## collapsed tetragonal LaFe2As2 in I4/mmm
WC results
density of electronic states g(E) within roughly 0.2 eV on either side of the Fermi level: 0.753 states/eV per atom

## cubic LaScFe4 in F-43m, uniaxially strained by +3% along [001]
PBEsol results
density of electronic states g(E) within roughly 0.2 eV on either side of the Fermi level: 1.105 states/eV per atom
spin polarization near EF: -25.31 %
largest atomic spin magnetic moment: 1.933 μ_B
E_strain: 3.275 meV/atom
σ_uniaxial (tensile > 0): 2.413 GPa